Calculated properties

Calculations on a 2D sheet of LiCrBr4 (P2/m, No. 10) (1 layer thick) with PBEsol+SOC yield a net magnetic moment of 0.50 μB/atom. Calculations on KHO(0 1 0) (P21/c, No. 14) (film 5.9 angstroms in thickness) with GGA-PBEsol yield an electron affinity of 0.95 eV. With PET-MAD-S 1.6 (machine-learned potential), we obtain for TaNb2 (Cmmm, No. 65) a formation energy of -0.01 eV/atom. Calculations on In2Ga4As3Sb3(10-10) (P31m, No. 157) (film 12.7 angstroms in thickness) with HSE06 hybrid DFT yield a calculated smallest direct gap of 1.192 eV. Calculations on a neutral N vacancy (site 3 of 4) in In3AlN4 (Pmn21) (32-atom cell) with r2SCAN meta-GGA yield a mean outward shift of the defect site's first shell of neighbours of -0.089 Å and a largest shift of a host atom of 0.099 Å. Calculations on TaMo3(1 0 0) (C2/m, No. 12) (film 4.7 angstroms in thickness) with HSE06 hybrid DFT (remark: doubtful: it includes the strain energy of another functional's geometry) yield a surface energy of 3.72 J/m2. With DFT-LDA, we obtain for the (010) surface of Ca6AgGa5 (Cmmm) (23.0 Å film) a work function of 3.37 eV. Calculations on KRbSe2O8F2 (P1, No. 1) with GGA-PBEsol yield a density of 3.153 g/cm³, a mean distance to the nearest neighbour of 1.753 Å, a lattice constant a of 5.542 Å, a lattice constant b of 6.008 Å, a lattice constant c of 7.671 Å and a mean distance from Rb to its 9 nearest neighbours of 3.009 Å.